r2SCAN+U predicts that Sr2CrSbO6 (I4/m) has a net spin moment of 0.00 μ_B/atom.

GGA-PBE gives Mn2CoNiSb2 (P-4m2) a net spin moment of 1.17 μ_B/atom.

r2SCAN+rVV10 gives Pb6As2S11 (P-3) a net spin moment of 0.00 μ_B/atom.

GGA-PBE gives UTa5Si3 (Fmmm) a net spin moment of 0.00 μ_B/atom.

r²SCAN gives RbKSrWO5 (Ama2) a net spin moment of 0.00 μ_B/atom.

r2SCAN+rVV10 predicts that K2CaY2Se5 (P2/m) has a net spin moment of 0.00 μ_B/atom.

r²SCAN gives NaPb2GdTe4 (I4/mmm) a net spin moment of 0.00 μ_B/atom.

r²SCAN predicts that Ag4IrO4 (I422) has a net spin moment of 0.00 μ_B/atom.